Simulation summary

We ran PW91 on cubic tantalum arsenide TaAs (Fm-3m, #225) (remark: doubtful: it includes the strain energy of another functional's geometry) and found that its energy per atom referenced to the I41md structure is 560.0 meV per atom. When Mg3Zn5Se8 (Pm) is calculated with LAK, the calculated bandgap is 2.77 eV. We ran GGA-PBE on orthorhombic tungsten vanadium nitride W2VN3 (Pmn21, #31) (at the lattice parameters of Nb2VN3) and found that its calculated bandgap is 0.00 eV. We ran GGA-PBEsol on cubic spinel CuRh2O4 (+1.5% [110] uniaxial strain, lateral dimensions fixed) and found that its magnetization M is 0.11 μ_B/atom. When trigonal Co2PCl (P3m1, #156) is calculated with PET-OMat-S (machine-learned potential) (remark: without LO-TO splitting), the highest-frequency Γ mode without LO–TO splitting is 428 1/cm. When cubic BN (biaxial ε∥ = -1.5%, (111) plane) is calculated with GGA-PBEsol, the static εr is 6.8. Experiment gives unstrained BN (cubic, F-43m) a static permittivity of 7.1 (300 K, IR reflectivity). We ran PET-MAD-S 1.6 (machine-learned potential) on orthorhombic nickel carbide Ni3C (Pnma, #62) and found that its volume is 9.1 Å³ per atom. We ran GGA-PBE on MgZn (P63/mmc) (+2.4% uniaxial strain along [0001], other dimensions held) and found that its avg. NN distance rNN is 2.796 Å, its min. Zn–1NN distance is 2.581 Å and its d_max from Zn to its first coordination shell is 2.785 Å. We ran GGA-PBE on SnSi6C7 (R3m) (+3% uniaxial strain along [11-20]) and found that its electron effective mass m* is 0.39 m_e. We ran GGA-PBE on Ru5Cu3 (Im-3m) (at 8 GPa) and found that its magnetization M is 0.38 μ_B/atom. We ran BLYP on BaCaTi2O6 (P4/mmm) and found that its volume is 12.8 Å³ per atom. When tetragonal strontium titanium oxide Sr4Ti3O10 (I4/mmm, #139) is calculated with r²SCAN, the formation energy is -3.42 eV per atom. We ran GGA-PBE on MnRu3 (Cmmm) and found that its formation energy is 0.40 eV per atom. When hexagonal SnMoS2Se2 (P-6m2, #187) (biaxial ε∥ = +2%, (0001) plane) is calculated with DFT-LDA, the frequency of the lowest Γ-point optical mode (negative values denote imaginary frequencies) is 33.64 1/cm. We ran GGA-PBEsol on Sr2ZrTiO6 (Pmm2) (at 4 GPa) and found that its volume is 12.8 Å³ per atom. We ran GGA-PBEsol on Al4HfZrC5 (R3m) (-3% biaxial strain in the (0001) plane, other dimensions held) and found that its calculated bandgap is 0.00 eV.